Computed values

Task: estimate the r²SCAN result for Ca2IrSi3 (space group Fmmm).
Answer: optical dielectric constant (real part, 633 nm) 0.34 and imaginary dielectric function ε2(633 nm) 10

Task: estimate the r²SCAN+rVV10 result for Bi3Te2Se2 (space group C2/m).
Answer: optical dielectric constant (real part, 633 nm) 21 and imaginary dielectric function ε2(633 nm) 22

Task: estimate the r²SCAN result for Hf4C2SbTe (space group P-6m2).
Answer: optical dielectric constant (real part, 633 nm) -2.4 and imaginary dielectric function ε2(633 nm) 15

Task: estimate the r²SCAN result for Mg8Ir2Cu (space group C2/m).
Answer: optical dielectric constant (real part, 633 nm) -6.7 and imaginary dielectric function ε2(633 nm) 18

Task: estimate the r²SCAN result for Sr2Ir3CuGa4 (space group P-4m2).
Answer: optical dielectric constant (real part, 633 nm) -5.3 and imaginary dielectric function ε2(633 nm) 18

Q: What does r²SCAN give for ZrTi2S (space group Pnma)?
A: The optical dielectric constant (real part, 633 nm) is 4.3 and the imaginary dielectric function ε2(633 nm) is 26.

Task: estimate the r²SCAN result for Au2BiAs (space group R-3m).
Answer: optical dielectric constant (real part, 633 nm) -24 and imaginary dielectric function ε2(633 nm) 25

Q: What does r²SCAN give for Sr2IrGa6 (space group P-3m1)?
A: The optical dielectric constant (real part, 633 nm) is -11 and the imaginary dielectric function ε2(633 nm) is 20.

Task: estimate the r²SCAN result for CaAg2Ge (space group P4/nmm).
Answer: optical dielectric constant (real part, 633 nm) -0.55 and imaginary dielectric function ε2(633 nm) 33

Task: estimate the r²SCAN result for ScNiRh (space group Imma).
Answer: optical dielectric constant (real part, 633 nm) -6.3 and imaginary dielectric function ε2(633 nm) 29

Q: What does r²SCAN give for Ba2GdO4 (space group I4/mmm)?
A: The optical dielectric constant (real part, 633 nm) is -1.5 and the imaginary dielectric function ε2(633 nm) is 0.91.

Q: What does r²SCAN give for Rh3In3Sn (space group R-3m)?
A: The optical dielectric constant (real part, 633 nm) is -3.4 and the imaginary dielectric function ε2(633 nm) is 13.

Task: estimate the r²SCAN result for LiCu2Ge (space group Fm-3m).
Answer: optical dielectric constant (real part, 633 nm) -4.0 and imaginary dielectric function ε2(633 nm) 1.2

Task: estimate the r²SCAN result for Mg2AuGa2 (space group C2/m).
Answer: optical dielectric constant (real part, 633 nm) -3.3 and imaginary dielectric function ε2(633 nm) 28

Q: What does r²SCAN give for Li4RhH6 (space group R-3c)?
A: The optical dielectric constant (real part, 633 nm) is -2.4 and the imaginary dielectric function ε2(633 nm) is 0.72.

Task: estimate the r²SCAN result for BaLaPt2As2 (space group P-3m1).
Answer: optical dielectric constant (real part, 633 nm) -0.14 and imaginary dielectric function ε2(633 nm) 8.9

Task: estimate the r²SCAN result for HfRh4Zn2Sn (space group P4/mmm).
Answer: optical dielectric constant (real part, 633 nm) 14 and imaginary dielectric function ε2(633 nm) 21

Task: estimate the r²SCAN result for NiPdP (space group P4/nmm).
Answer: optical dielectric constant (real part, 633 nm) 0.98 and imaginary dielectric function ε2(633 nm) 9.4

Task: estimate the r²SCAN result for Ba2Pd3PtAs4 (space group P-4m2).
Answer: optical dielectric constant (real part, 633 nm) -4.7 and imaginary dielectric function ε2(633 nm) 7.9

Task: estimate the r²SCAN result for Ba2Pt6SiSb (space group C2/m).
Answer: optical dielectric constant (real part, 633 nm) 0.23 and imaginary dielectric function ε2(633 nm) 21

Q: What does r²SCAN give for Sc4GeAs2Se (space group P2/m)?
A: The optical dielectric constant (real part, 633 nm) is 8.1 and the imaginary dielectric function ε2(633 nm) is 13.

Task: estimate the r²SCAN result for Sc8NSe4S3 (space group R-3m).
Answer: optical dielectric constant (real part, 633 nm) -2.5 and imaginary dielectric function ε2(633 nm) 7.7

Q: What does r²SCAN give for RhPt14Sb (space group Cmmm)?
A: The optical dielectric constant (real part, 633 nm) is -20 and the imaginary dielectric function ε2(633 nm) is 20.

Q: What does r²SCAN give for RuCuSn4 (space group I4/mcm)?
A: The optical dielectric constant (real part, 633 nm) is 18 and the imaginary dielectric function ε2(633 nm) is 25.